amorphous HfO2 film surface with an areal OH density of 6.7/nm², reaction O-H* + HfCp(NMe2)3 → O-Hf(C5H5)(NMe2)2* + HNMe2 (HfCp(NMe2)3 = (cyclopentadienyl)tris(dimethylamido)hafnium) at a full inhibitor layer of acetic acid (bound by AcOH + OH* → C2H3O2* + H2O; 6.7 per nm²), less one molecule per cell,, cell footprint 1.19 nm², gas pressure set to 10 Pa; transition-state theory on rev-vdW-DF2//r2SCAN+rVV10 (remark: not checked against measurements; a surface atom is drawn up, over an unknown barrier; from a constrained structure, not a true saddle; one patch of a glass that a learned potential made; other bonds change too; the inhibitors move aside, over an unknown barrier; the separated products may be too high; the top may be a constrained point on the way into the layer; with estimated vibrations); log10(net TOF / s⁻¹) at 150 °C, without competing reactions: -23.9; log10(net TOF / s⁻¹) at 250 °C, without competing reactions: -20.7; log10(net TOF / s⁻¹) at 350 °C, without competing reactions: -18.5